Computed values

| formula | space group | system | method | remark | result |
|---|---|---|---|---|---|
| SiOCH-like methylated a-SiO₂ (2.8 Si-CH₃/nm², 1.4 OH/nm²) after MoOCl₄ has reacted with surface O-H to give surface O-MoOCl₃ and release HCl | - | reaction MoOCl3* + H2 → MoHOCl2* + HCl, 1.45 nm² periodic slab, gas held at 10 Pa | transition-state theory on optB88-vdW//r2SCAN+rVV10 | not checked against measurements; one patch of a glass that a learned potential made; the reference surface relaxed to a lower form; the slab may have a lower form | activation energy for reaction out of the adsorbed state from the Arrhenius equation at 250 °C 1.26 eV; base-10 logarithm of the unimolecular rate constant from the adsorbed state in s⁻¹ at 250 °C -2.3; decadic logarithm of the reverse reaction rate constant, k in s⁻¹, at 250 °C 6.9; Arrhenius activation energy for desorption of the gaseous product at 250 °C 0.16 eV; log10[k_des(product) (s⁻¹)] at 250 °C 12.7; log10 of the reaction probability per surface collision at 250 °C -14.5 |
| SiC | F-43m | As on C's site at the extrinsic stacking fault on (111), charge +1 | HSE06 on r2SCAN geometries | not checked against measurements | dopant segregation energy at the site closest to the fault plane, taken from the side of the polar fault with the lower dopant energy, negative values meaning segregation is favored 0.076 eV; dopant segregation energy at the most favorable site near the fault, taken from the side of the polar fault with the lower dopant energy, negative values meaning segregation is favored 0.021 eV |
| bare Pt(111) | - | ordered monolayer of the thiol C8H18S (R-SH → RS* + ½ H2, R = octyl), 3.75 molecules per nm², 1 per cell | optB88-vdW on rev-vdW-DF2 geometries | not checked against measurements; noisy by about 0.05 eV | work function of the bare surface 5.98 eV |
| MoO₂I* → MoOI* + O* on the Si-terminated Mo₃Si(110) surface | - | - | harmonic transition-state theory on rev-vdW-DF2 | this method missed its lab check on barriers | log10 of the forward rate constant in s⁻¹ at 200 °C 4.6; log10 of the forward rate constant in s⁻¹ at 300 °C 6.0; log10 of the forward rate constant in s⁻¹ at 400 °C 7.1; lg(k_rev/s⁻¹) at 300 °C, site-normalised, unit coverages 7.7 |